We ran HSE12s on Y3Sc2Ga2N7 [I4/mmm] and found that its computed smallest direct gap is 1.335 eV and its hole mass (harmonic mean over directions) is 0.366 m_e.
When AgMgRhH6 (silver magnesium rhodium hydride) [F-43m, No. 216] (cell parameters taken from NaMgRhH6) is calculated with HSE06, the computed smallest direct gap is 4.486 eV.
When Ba2Pb2P2O [I4/mmm] is calculated with GAM (remark: doubtful: the gap is so narrow that the bands may be crossed or inverted), the computed smallest direct gap is 0.486 eV.
We ran r2SCAN on In4AlSb5 (indium aluminum antimonide) [R3m, No. 160] and found that its computed smallest direct gap is 0.321 eV.
When Hg2InAlI4 (mercury indium aluminum iodide) [P1, No. 1] is calculated with HSE06, the computed smallest direct gap is 2.912 eV.
When LiZrRuSb [F-43m] is calculated with vdW-DF-cx, the computed smallest direct gap is 1.822 eV.
We ran PBE0 on La2LuScO6 (lanthanum lutetium scandium oxide) [P21/c, No. 14] and found that its computed smallest direct gap is 6.851 eV.
When Mg3ZnO4 [Pmm2] is calculated with sX-LDA, the computed smallest direct gap is 4.302 eV.
When AlPS4 (aluminum thiophosphate) [I-4, No. 82] ((001) plane strained biaxially by +1.5%) is calculated with B1WC, the computed smallest direct gap is 3.764 eV.
We ran TPSS on CsKPdO2 [C2/m] and found that its computed smallest direct gap is 1.520 eV.
We ran B1WC on GaB4As3PSb [P1, No. 1] (uniaxial strain ∥ [100]: -2.4%) and found that its computed smallest direct gap is 2.696 eV.
We ran PBE0 on GaAsS4 [I-4, No. 82] (cell parameters taken from AlAsS4) and found that its computed smallest direct gap is 4.028 eV.
When Zr3S5Se [R3] is calculated with HSE06, the computed smallest direct gap is 2.107 eV.
We ran HSE03 on Ga2AlAs3 (gallium aluminum arsenide) [I-4m2, No. 119] (external pressure of 1 GPa) and found that its computed smallest direct gap is 1.694 eV.
We ran PBEsol0 on In4AlN5 [R3m] and found that its computed smallest direct gap is 1.652 eV.
When Mg2SrS3 (magnesium strontium sulfide) [P-3m1, No. 164] is calculated with LDA, the computed smallest direct gap is 2.881 eV.